Al(C2H5)2(dmap) adsorbed on Al-terminated NiAl(100) (dmap: 1-dimethylamino-2-propoxide) was studied in detailed balance with unit sticking on rev-vdW-DF2 (remark: this method missed its lab check on binding energies), where its log10(k_d/s⁻¹) for desorption at 200 °C equals -4.5, its log10(k_d/s⁻¹) for desorption at 300 °C equals -0.4 and its log10(k_d/s⁻¹) for desorption at 400 °C equals 2.5. Within detailed balance with unit sticking on r2SCAN+rVV10//rev-vdW-DF2, CH2NH on the θ-CuAl2(101) surface terminated by Al and Cu (remark: the same calculation in rev-vdW-DF2 missed its lab check on binding energies) is found to have a log10(k_d/s⁻¹) for desorption at 200 °C of -1.4, a log10(k_d/s⁻¹) for desorption at 300 °C of 2.0 and a log10(k_d/s⁻¹) for desorption at 400 °C of 4.3.